Simulation summary

Within HSE06//r2SCAN+rVV10, a reorganized form of the bare monoclinic HfO2 (001) facet after HBr adsorption to a coverage of 2.8 nm⁻² (1.05 nm² cell) is found to have a change in the vacuum level from the unmodified surface, with potentials aligned deep in the slab of 0.22 eV.
Within HSE06//r2SCAN+rVV10, a rutile-type TiO2(110) slab with 5.2 HF per nm² adsorbed on its originally bare surface (1.15 nm² cell) (remark: a rebuilt layer, which a real surface needn't reach; sensitive to the slab's thickness) is found to have a change in the vacuum level from the unmodified surface, with potentials aligned deep in the slab of -0.05 eV.
a reorganized amorphous Si3N4 surface with NH2 and NH terminations after displacement of 2.6 NH2 nm⁻² by Cl (1.16 nm² cell) was studied in HSE06//r2SCAN+rVV10 (remark: one patch of a glass that a learned potential made), where its change in the vacuum level from the unmodified surface, with potentials aligned deep in the slab equals 0.91 eV.
α-Al2O3(0001) (initially bare) after replacement of 2.9 O/nm² with 2 Br per O (1.37 nm² cell) was studied in RPBE//r2SCAN+rVV10 (remark: a rebuilt layer, which a real surface needn't reach), where its change in the vacuum level from the unmodified surface, with potentials aligned deep in the slab equals 2.99 eV.
Within RPBE//r2SCAN+rVV10, silicon (110), monolayer hydrogen-terminated (one H per top Si atom), after 7.2 H per nm² are replaced by bromine (1.25 nm² cell) (remark: a rebuilt layer, which a real surface needn't reach; r2SCAN+rVV10 missed its lab check on level shifts) is found to have a change in the vacuum level from the unmodified surface, with potentials aligned deep in the slab of 0.74 eV.